PBEsol run on HgSn3S2Te2 [Cm, #8] finished: mean density of states in a window of roughly ±0.4 eV centred on EF = 0.152 states/eV per atom, Γ-point frequency of the computational cell's topmost phonon branch = 238.0 1/cm
N12 run on HfZr4VN6 [P3m1, #156] (remark: not the ground state; doubtful) finished: mean density of states in a window of roughly ±0.4 eV centred on EF = 0.465 states/eV per atom
LDA run on Ru3HgSiGe [I4/mmm, #139] finished: mean density of states in a window of roughly ±0.4 eV centred on EF = 0.646 states/eV per atom
SOGGA11 run on LaLuAg2Cu2Zn6 [Imm2], +1.6% biaxial strain in the (010) plane, other dimensions held finished: mean density of states in a window of roughly ±0.4 eV centred on EF = 0.491 states/eV per atom
mBEEF run on Ta5NbC3 [Cm] finished: mean density of states in a window of roughly ±0.4 eV centred on EF = 0.376 states/eV per atom, alloy formation enthalpy from the P-31m parent compounds Nb2C and Ta2C = -1.409 meV per atom
HISS run on Ca3MgAg5La3 [Imm2, #44] finished: mean density of states in a window of roughly ±0.4 eV centred on EF = 0.644 states/eV per atom, alloy formation enthalpy from the Fm-3m parent compounds CaMg2La and CaAg2La = 12.09 meV per atom
optB88-vdW run on BaMgGa3 [F222] finished: mean density of states in a window of roughly ±0.4 eV centred on EF = 0.372 states/eV per atom
vdW-DF-cx run on HfZrSnSe6 [R3] finished: mean density of states in a window of roughly ±0.4 eV centred on EF = 0.264 states/eV per atom
PBEsol run on NiSn4 [Fmmm, #69] finished: mean density of states in a window of roughly ±0.4 eV centred on EF = 0.462 states/eV per atom, Γ-point frequency of the computational cell's topmost phonon branch = 187.5 1/cm
HSEsol run on Ni8AgAu [P2/m] (remark: doubtful: the cell isn't fully relaxed) finished: mean density of states in a window of roughly ±0.4 eV centred on EF = 0.340 states/eV per atom, spin polarisation near the Fermi level = -40.76 %, largest on-site spin moment = 0.968 Bohr magnetons, alloy formation enthalpy from the R-3m parent compounds Ni4Ag and Ni4Au = -10.28 meV per atom
HSE12 run on PtAg3 [Pm-3m] finished: mean density of states in a window of roughly ±0.4 eV centred on EF = 0.209 states/eV per atom
HSE06 run on HfNb2N3 [P-6m2, #187] finished: mean density of states in a window of roughly ±0.4 eV centred on EF = 0.217 states/eV per atom
r2SCAN run on MgIn2Ru3Ir3Sn3 [Imm2, #44] finished: mean density of states in a window of roughly ±0.4 eV centred on EF = 0.274 states/eV per atom, Γ-point frequency of the computational cell's topmost phonon branch = 284.9 1/cm, alloy formation enthalpy from the F-43m parent compounds MgRuIrSn and InRuIrSn = -26.14 meV per atom
r2SCAN run on Ta3NbW2Zn2 [I4mm, #107] finished: mean density of states in a window of roughly ±0.4 eV centred on EF = 0.464 states/eV per atom, Γ-point frequency of the computational cell's topmost phonon branch = 230.9 1/cm, alloy formation enthalpy from the P4/mmm parent compounds Nb2WZn and Ta2WZn = 0.572 meV per atom
rMS-RPBEl run on NbCoNiSi2 [F222, #22] finished: mean density of states in a window of roughly ±0.4 eV centred on EF = 0.516 states/eV per atom, spin polarisation near the Fermi level = 12.03 %, largest on-site spin moment = 0.556 Bohr magnetons
r2SCAN run on Pt2Cu5Ag [I4/mmm, #139] finished: mean density of states in a window of roughly ±0.4 eV centred on EF = 0.378 states/eV per atom, Γ-point frequency of the computational cell's topmost phonon branch = 250.6 1/cm